With PBEsol + Boltzmann transport with a constant mean free path, we obtain for Pd13Tl9 (P-3m1) (r2SCAN structure) (remark: not checked against measurements) a transverse orbital magnetoresistance Δρ/ρ (averaged over three axes, with field times mean free path at 100 T nm) of 6.7 %, a transverse orbital magnetoresistance Δρ/ρ (averaged over three axes, with field times mean free path at 1000 T nm) of 95 %, a longitudinal orbital magnetoresistance Δρ/ρ (averaged over three axes, with field times mean free path at 100 T nm) of 3.6 % and a longitudinal orbital magnetoresistance Δρ/ρ (averaged over three axes, with field times mean free path at 1000 T nm) of 37 %.

With LAK + Boltzmann transport with a constant mean free path, we obtain for L12 VIr$_3$ (relaxed using the r2SCAN functional) (remark: not checked against measurements) a transverse orbital magnetoresistance Δρ/ρ (averaged over three axes, with field times mean free path at 100 T nm) of 0.57 %, a transverse orbital magnetoresistance Δρ/ρ (averaged over three axes, with field times mean free path at 1000 T nm) of 26 %, a longitudinal orbital magnetoresistance Δρ/ρ (averaged over three axes, with field times mean free path at 100 T nm) of 0.089 % and a longitudinal orbital magnetoresistance Δρ/ρ (averaged over three axes, with field times mean free path at 1000 T nm) of 2.4 %.

Calculations on Li$_7$Sn$_2$ (Cmmm) (r2SCAN-relaxed structure, c < a < b) with HSE06 + Boltzmann transport with a constant mean free path (remark: not checked against measurements) yield a transverse orbital magnetoresistance Δρ/ρ (averaged over three axes, with field times mean free path at 100 T nm) of 1.5 %, a transverse orbital magnetoresistance Δρ/ρ (averaged over three axes, with field times mean free path at 1000 T nm) of 54 %, a longitudinal orbital magnetoresistance Δρ/ρ (averaged over three axes, with field times mean free path at 100 T nm) of 0.56 % and a longitudinal orbital magnetoresistance Δρ/ρ (averaged over three axes, with field times mean free path at 1000 T nm) of 22 %.

Calculations on Rh$_3$In$_2$S$_2$ (R$\bar{3}$m) (relaxed using the r2SCAN functional) with HSE06 + Boltzmann transport with a constant mean free path (remark: not checked against measurements) yield a transverse orbital magnetoresistance Δρ/ρ (averaged over three axes, with field times mean free path at 100 T nm) of 0.31 %, a transverse orbital magnetoresistance Δρ/ρ (averaged over three axes, with field times mean free path at 1000 T nm) of 14 %, a longitudinal orbital magnetoresistance Δρ/ρ (averaged over three axes, with field times mean free path at 100 T nm) of 0.20 % and a longitudinal orbital magnetoresistance Δρ/ρ (averaged over three axes, with field times mean free path at 1000 T nm) of 9.1 %.

With HSE06 + Boltzmann transport with a constant mean free path, we obtain for ZrCu$_4$Ag (F$\bar{4}$3m) (relaxed using the r2SCAN functional) (remark: not checked against measurements) a transverse orbital magnetoresistance Δρ/ρ (averaged over three axes, with field times mean free path at 100 T nm) of 0.76 %, a transverse orbital magnetoresistance Δρ/ρ (averaged over three axes, with field times mean free path at 1000 T nm) of 27 %, a longitudinal orbital magnetoresistance Δρ/ρ (averaged over three axes, with field times mean free path at 100 T nm) of 0.54 % and a longitudinal orbital magnetoresistance Δρ/ρ (averaged over three axes, with field times mean free path at 1000 T nm) of 14 %.

Calculations on SrAu$_3$Ge (P4/nmm) (relaxed using the r2SCAN functional) with LAK + Boltzmann transport with a constant mean free path (remark: not checked against measurements) yield a transverse orbital magnetoresistance Δρ/ρ (averaged over three axes, with field times mean free path at 100 T nm) of 2.2 %, a transverse orbital magnetoresistance Δρ/ρ (averaged over three axes, with field times mean free path at 1000 T nm) of 53 %, a longitudinal orbital magnetoresistance Δρ/ρ (averaged over three axes, with field times mean free path at 100 T nm) of 1.1 % and a longitudinal orbital magnetoresistance Δρ/ρ (averaged over three axes, with field times mean free path at 1000 T nm) of 22 %.

With LAK + Boltzmann transport with a constant mean free path, we obtain for TaSiAs (P4/nmm) (r2SCAN structure) (remark: not checked against measurements) a transverse orbital magnetoresistance Δρ/ρ (averaged over three axes, with field times mean free path at 100 T nm) of 4.1 %, a transverse orbital magnetoresistance Δρ/ρ (averaged over three axes, with field times mean free path at 1000 T nm) of 100 %, a longitudinal orbital magnetoresistance Δρ/ρ (averaged over three axes, with field times mean free path at 100 T nm) of 1.9 % and a longitudinal orbital magnetoresistance Δρ/ρ (averaged over three axes, with field times mean free path at 1000 T nm) of 29 %.

With LAK + Boltzmann transport with a constant mean free path, we obtain for Heusler Rh2CuSn (Fm-3m) (r2SCAN structure) (remark: not checked against measurements) a transverse orbital magnetoresistance Δρ/ρ (averaged over three axes, with field times mean free path at 100 T nm) of 0.40 %, a transverse orbital magnetoresistance Δρ/ρ (averaged over three axes, with field times mean free path at 1000 T nm) of 15 %, a longitudinal orbital magnetoresistance Δρ/ρ (averaged over three axes, with field times mean free path at 100 T nm) of 0.072 % and a longitudinal orbital magnetoresistance Δρ/ρ (averaged over three axes, with field times mean free path at 1000 T nm) of 1.8 %.

With LAK + Boltzmann transport with a constant mean free path, we obtain for BaRh$_2$Si$_2$ (P2$_1$/c) (crystal structure from r²SCAN, cell edges b, c, a in order of increasing length) (remark: not checked against measurements) a transverse orbital magnetoresistance Δρ/ρ (averaged over three axes, with field times mean free path at 100 T nm) of 2.1 %, a transverse orbital magnetoresistance Δρ/ρ (averaged over three axes, with field times mean free path at 1000 T nm) of 69 %, a longitudinal orbital magnetoresistance Δρ/ρ (averaged over three axes, with field times mean free path at 100 T nm) of 1.0 % and a longitudinal orbital magnetoresistance Δρ/ρ (averaged over three axes, with field times mean free path at 1000 T nm) of 21 %.

With LAK + Boltzmann transport with a constant mean free path, we obtain for HfBe5 (P6/mmm) (r2SCAN structure) (remark: not checked against measurements) a transverse orbital magnetoresistance Δρ/ρ (averaged over three axes, with field times mean free path at 100 T nm) of 1.6 %, a transverse orbital magnetoresistance Δρ/ρ (averaged over three axes, with field times mean free path at 1000 T nm) of 65 %, a longitudinal orbital magnetoresistance Δρ/ρ (averaged over three axes, with field times mean free path at 100 T nm) of 0.48 % and a longitudinal orbital magnetoresistance Δρ/ρ (averaged over three axes, with field times mean free path at 1000 T nm) of 7.3 %.

Calculations on Lu$_2$Ni$_3$Si$_5$ (Ibam) (r2SCAN-relaxed structure, c < a < b) with r2SCAN + Boltzmann transport with a constant mean free path (remark: not checked against measurements) yield a transverse orbital magnetoresistance Δρ/ρ (averaged over three axes, with field times mean free path at 100 T nm) of 4.5 %, a transverse orbital magnetoresistance Δρ/ρ (averaged over three axes, with field times mean free path at 1000 T nm) of 99 %, a longitudinal orbital magnetoresistance Δρ/ρ (averaged over three axes, with field times mean free path at 100 T nm) of 2.1 % and a longitudinal orbital magnetoresistance Δρ/ρ (averaged over three axes, with field times mean free path at 1000 T nm) of 34 %.

Calculations on LuCoC$_2$ (Amm2) (crystal structure from r²SCAN, cell edges a, b, c in order of increasing length) with r2SCAN with spin–orbit coupling + Boltzmann transport with a constant mean free path (remark: not checked against measurements) yield a transverse orbital magnetoresistance Δρ/ρ (averaged over three axes, with field times mean free path at 100 T nm) of 1.1 %, a transverse orbital magnetoresistance Δρ/ρ (averaged over three axes, with field times mean free path at 1000 T nm) of 34 %, a longitudinal orbital magnetoresistance Δρ/ρ (averaged over three axes, with field times mean free path at 100 T nm) of 0.41 % and a longitudinal orbital magnetoresistance Δρ/ρ (averaged over three axes, with field times mean free path at 1000 T nm) of 10 %.